DFT results

Q: What does LDA on r2SCAN+rVV10 geometries give for wz-GaN with V_Ga at the 180° DW on (10$\bar{1}$0) (the zigzag inversion boundary IDB*, charge -3, one defect per 99 Å² of wall) (remark: not checked against measurements; uncorrected for its images' field, which can attract the wall)?
A: The binding energy to the wall (positive if they attract) is 0.640 eV and the size of its energy difference between the two domains is 0.000 eV.

Task: estimate the r2SCAN on r2SCAN+rVV10 geometries result for Al in place of Hf paired with a vacancy of O at the 180° domain wall on (010) in polar orthorhombic (Pca21) HfO2 (with the tetragonal pattern reversed and the polar layers in register, which is locally Pbca, charge +1, defect at (0, 0, 0) and (0.25, -0.25, -0.25) of the non-polar parent's cell, 3-fold O site, one defect per 53 Å² of wall) (remark: not checked against measurements; uncorrected for its images' field, which can attract the wall).
Answer: binding energy to the wall (positive if they attract) -0.004 eV and size of its energy difference between the two domains 0.710 eV